Calculated properties

crystal  symmetry  system  functional  remark  log₁₀ c$_v$ for 50% N trapping at 100 °C (c$_v$ in vacancies per host atom)  log₁₀ c$_v$ for 50% N trapping at 400 °C (c$_v$ in vacancies per host atom)  log₁₀ c$_v$ for 50% N trapping at 800 °C (c$_v$ in vacancies per host atom)
RuTi  #221  N at a vacancy trap on the Ti sublattice  r²SCAN+rVV10 on rescaled r²SCAN geometries  not checked against measurements  -8.0  -4.9  -3.4